Simulation summary

Calculations on the (101̄0) surface plane of Li₂TlAsI₆ (space group No. 148) (8.3 Å thin film) with HSE06 hybrid DFT yield a theoretical bandgap energy of 2.19 eV.
With AM05, we obtain for the (100) surface plane of Au₃SbBi₂ (space group No. 63) (13.6 Å thin film) a theoretical bandgap energy of 0.00 eV.
With PBEsol+DMFT, we obtain for Ti₂CoGa (space group No. 123) a theoretical bandgap energy of 0.00 eV.
With HSE06 hybrid DFT, we obtain for the (001) surface plane of Au₃Ag₆In₂ (space group No. 12) (10.1 Å thin film) a theoretical bandgap energy of 0.00 eV.
With HSE06 hybrid DFT, we obtain for the (11-20) surface of RuNi2Cu2 (space group R-3m) (8.9 Å film) a theoretical bandgap energy of 0.00 eV.
Calculations on a sheet of NbSe2IBr (space group P-1) (1 layer) with HSE12s yield a theoretical bandgap energy of 1.97 eV.
With HSE06+D3, we obtain for an atomically thin sheet of Sc₂CF₂ (space group No. 166) (1 ML) a theoretical bandgap energy of 1.93 eV.
Calculations on the (100) surface of CaPtAl (space group Pnma) (14.2 Å film) with HSEsol yield a theoretical bandgap energy of 0.00 eV.
With HSE06 hybrid DFT, we obtain for a thin film exposing the (110) face of CaMgY₂ (thickness t ≈ 8 Å (ordered-cell indices), Ba substitution at the outermost Ca sites) a theoretical bandgap energy of 0.00 eV.
With r2SCAN+rVV10, we obtain for Ca₂MnV₂O₈ (space group No. 12) (remark: doubtful: the gap is so narrow that the bands may be crossed or inverted) a theoretical bandgap energy of 0.12 eV.
With HSE06 hybrid DFT, we obtain for the (100) surface plane of Au₄Cu₄In (space group No. 87) (12.1 Å thin film) a theoretical bandgap energy of 0.00 eV.
Calculations on SrSiBi₂O₈ (space group No. 147) with r2SCAN0 yield a theoretical bandgap energy of 2.44 eV.
With HISS, we obtain for MoPd₃ (space group No. 166) a theoretical bandgap energy of 0.00 eV.
With PBEsol+DMFT, we obtain for RhAl₃ (space group No. 194) a theoretical bandgap energy of 0.00 eV.
With v2-sregTM, we obtain for a thin film exposing the (100) face of PtSnSe (~9 Å thick, outermost Sn replaced by Pb) a theoretical bandgap energy of 0.00 eV.
With r2SCAN meta-GGA, we obtain for Mg2ZnO3 (space group P4/nmm) a theoretical bandgap energy of 2.96 eV.
With HSE06 hybrid DFT, we obtain for a thin film exposing the (110) face of BaGa₂Al₄ (thickness ≈ 9 Å, indices referred to the ordered cell) a theoretical bandgap energy of 0.00 eV.
With HSE03, we obtain for the (101) surface plane of ScZr₄In₅ (space group No. 123) (9.3 Å thin film) a theoretical bandgap energy of 0.00 eV.
With DFT-LDA, we obtain for Mn2Zr2CGe2 (space group I4/mmm) a theoretical bandgap energy of 0.00 eV.
With HSE06 hybrid DFT, we obtain for Ca₃CdZn₂N₂As₂ (space group No. 6) a theoretical bandgap energy of 0.80 eV.
Calculations on the (100) surface of Rh3Ga (space group I4/mmm) (5.7 Å film) with DFT-LDA yield a theoretical bandgap energy of 0.00 eV.
With HSE06 hybrid DFT, we obtain for K₂AuBr₅ (space group No. 12) a theoretical bandgap energy of 1.56 eV.
With AM05, we obtain for VMoP2 (space group P-3m1) a theoretical bandgap energy of 0.00 eV.
With r2SCAN meta-GGA, we obtain for the (112̄0) surface plane of Ti₃VC₂Sb₂ (space group No. 156) (8.0 Å thin film) a theoretical bandgap energy of 0.00 eV.